Calculations on a substitutional Si impurity at the Ga site in GaAl2BAs4 in No. 25 (1 in every 4 substituted) with DFT-HSE06 (remark: doubtful: it includes the strain energy of another functional's geometry) yield a substitutional energy of 1.8 eV.

Calculations on a substitutional Cu impurity at the Zn site (site 2 of 3) in Zn2SiO4-V in No. 74 (1 in every 8 substituted) with MACE-MPA-0 (machine-learned potential) yield a substitutional energy of 2.2 eV.

With r²SCAN+D3(BJ)-ATM, we obtain for a substitutional Hf impurity at the Pt site in PtIn2 in No. 225 (1 in every 8 substituted) a substitutional energy of 3.5 eV.

With r²SCAN+D3(BJ), we obtain for Ga substituting for Zn (next to 4 Al, 4 Ta and 4 Zn) in Ta2Zn3Al3 in Pmmm (1 in 12) a substitutional energy of 0.2 eV.

With DFT-PBEsol, we obtain for Ni substituting for Zn (3-fold site) in Sr2PdZn5 in P21/m (1 in 20) a substitutional energy of 0.6 eV.

With DFT-HSE06, we obtain for a substitutional Cu impurity at the Ge site in Y2GeO5 in No. 15 (1 in every 4 substituted) (remark: doubtful: it includes the strain energy of another functional's geometry) a substitutional energy of 7.2 eV.

With DFT-PBEsol, we obtain for a substitutional Li impurity at the Hg site in Mg3Cd2HgS6 in No. 156 (1 in every 4 substituted) a substitutional energy of -0.9 eV.

With DFT-r2SCAN, we obtain for a substitutional Sb impurity at the Se site in SnGeSeTe in No. 8 (1 in every 9 substituted) (remark: doubtful: it includes the strain energy of another functional's geometry) a substitutional energy of 1.0 eV.